Formula & Space group & System & Theory & Result \\
\hline
rock-salt SrO & Fm3̄m & electrons as charge carriers & HSE06+SOC & S (900 K, doping 1e+18 cm⁻³) -657 uV/K; S (900 K, doping 1e+19 cm⁻³) -459 uV/K; S (900 K, doping 1e+20 cm⁻³) -265 uV/K; S (900 K, doping 1e+21 cm⁻³) -100 uV/K \\
ZnInGaTe₄ & I4̄ & electrons as charge carriers & HSE06+SOC & maximum power factor per unit relaxation time (PF/τ) at 300 K 8.3 ×10¹⁰ W/(m K² s); maximum power factor per unit relaxation time (PF/τ) at 600 K 29 ×10¹⁰ W/(m K² s); maximum power factor per unit relaxation time (PF/τ) at 900 K 54 ×10¹⁰ W/(m K² s) \\